Simulation summary

W diffusion along the Mo(110)/Ti-terminated TiN(111) coincidence interface, 14:13 supercell match, relative rotation 0.8°, with the strain (0.2% and -2.7%) applied to TiN | r²SCAN (remark: this method missed its lab check; an idealized interface) | segregation energy relative to the most stable site in bulk Mo (negative = favourable): 0.00 eV
V-doped 4H-SiC (P6₃mc, 1.3×10²¹ cm⁻³, 2.78% of C sites substituted), periodic array of neutral dopants, hexagonal site beside 4 Si, at the undoped r2SCAN lattice, site symmetry m, no SOC | HSE06 on r2SCAN geometries (remark: not checked against measurements; another form is close in energy, and other methods may prefer it) | atom-projected weight of V at the conduction band edge EC: 7.8 % | exchange splitting of the conduction band minimum (minority minus majority spin): 0.018 eV
diamond (carbon), selenium on a lattice site, charge +1, spin 1/2, about Cs symmetry, nucleus: C with 3 C at 1.50 to 1.53 Å and 1 Se at 1.79 Å, 1.79 Å from the atom with the most spin | HSE06 | ¹³C Fermi contact term a: 68.1 MHz | ¹³C anisotropic hyperfine parameter b (A∥ = a + 2b): 11.9 MHz | Voronoi spin population of the atom: 0.104 electrons | net s-electron spin within the atom's projector augmented-wave sphere: 0.010 electrons | PAW-sphere p spin population of the atom: 0.060 electrons
bare AlN(10-10), surface Al atom (bonded to 3 N, and to N of the adsorbate; 0.1 Å above the adsorbate-free surface's top heavy atom; one of 3 alike) beside reacted Hf(NEtMe)4 (split into C9H24HfN3 (on Al and N) and C3H8N (on Al)), coverage 0.59 per nm² | r2SCAN ΔSCF on r2SCAN+rVV10 geometries (remark: its lab check passed, but had no case like this; its calibration, in a metal, may not carry over; other products may be lower) | Al 2p3/2 BE (vs. E_vac of the adsorbate-free surface, one-point calibration to experiment): 77.97 eV